DFT results

LDA predicts that zinc blende GaN doped with 41.7% Sc on the cation sites (zero stress, one Ga28Sc20N48 special quasirandom structure (SQS)) (remark: not checked against measurements) has a ΔE vs. wurtzite (B4) of 50.0 meV per formula unit.